DFT results

compound	space group	case	theory	net moment [μB per atom]
Ti3VTe8	R-3m	sheet, 2 layers	r2SCAN+D3(BJ)	0.1
MnCo2Pt5	Fmm2	-	r²SCAN	1.2
Pd2Ni3	R-3m	(10-11) surface, 9.0 Å film	GGA-PBEsol	0.5
AlPtCoIr(110) slab	P4mm	5.9 Å thick layer	r²SCAN	0.7